Calculated properties

Crystal; System; Functional; Remark; Harmonic wavenumber (intensity-weighted mean) [cm-1]
hydroxylated α-cristobalite SiO2(101) (single silanols, 4.9 OH/nm²); "band of the O-H stretch of weakly hydrogen-bonded OH bonded to Si (the higher in wavenumber of 2 such; 4 modes per cell), in-plane cell area of 1.6 nm²"; HSE06-D3(BJ); such values missed their lab check in r2SCAN+rVV10; 3840